DFT results

Ga2Re2LaC (P4/mmm, No. 123) | r2SCAN | magnetization M: 0.00 μ_B/atom
Zn3SeS2 (Imm2, No. 44) | HSE06 | magnetization M: 0.00 μ_B/atom
PbSb2O6-type calcium metaantimonate | r2SCAN | maximum eigenvalue of the hole effective-mass tensor: 8.306 mₑ | splitting between the top two valence bands at the VBM: 0.49 eV
RbSnBrF2 (P21/m) | r²SCAN+rVV10 | average volume per atom: 26.0 Å3/atom
Ga3ZnTc5Si6 (C2, No. 5) | HSE06 | calculated VBM–CBM gap: 1.10 eV
Fe3Mo2S3 (Imm2) | r2SCAN (remark: the magnetic order is undecided) | magnetization M: 0.05 μ_B/atom
Mg5CaB4 (P-6m2, No. 187) | r²SCAN, for the best-conducting or the mean polarisation (remark: above a zero of ε1 at 4.66 eV that is too damped to count) | ħω_p of the lowest plasmon (most conductive polarisation or polarisation average): 14.97 eV
Pd3B (Pnma, No. 62) | r2SCAN | Fermi velocity vF: 5.21 10⁵ m/s
ordered Cs0.5K0.5SnAs (Pm, No. 6) | r2SCAN | ρ: 4.37 g/cm3 | formation energy ΔEcp relative to the most competing phases: 64 meV atom⁻¹ | cohesive energy Ec: 2.73 eV atom⁻¹
RbAuTe (Pmma) | r²SCAN+rVV10, averaged at 300 K | average effective mass of holes: 0.62 mₑ
Ag3TeI (Cc) | r²SCAN+rVV10 | magnetization M: 0.00 μ_B/atom
LiGeI3 (R-3, No. 148) | HSE06 | calculated VBM–CBM gap: 3.28 eV
Pd2Li3H5 (Immm, No. 71) | r2SCAN | logarithmic average phonon frequency ω_log in r2SCAN: 44.9 meV | clean-limit London penetration depth (r2SCAN): 47 nm | r2SCAN superconducting coherence length in the clean limit: 74 nm | r2SCAN superconducting gap anisotropy on the Fermi surface: 103 % | twice the first moment of the Eliashberg function α²F(ω) in r2SCAN: 3506 meV² | thermodynamic critical field Hc at 0 K: 72 mT
ReBiCs2O6 (P3m1, No. 156) | HSE06 | calculated minimum vertical gap between the valence and conduction bands: 4.00 eV
ScCBr (C2/m) | r²SCAN+rVV10 | magnetization M: 0.00 μ_B/atom
Pb2InI5 (P3m1) | rev-vdW-DF2 | ρ: 5.68 g/cm3 | formation energy ΔEcp relative to the most competing phases: 35 meV atom⁻¹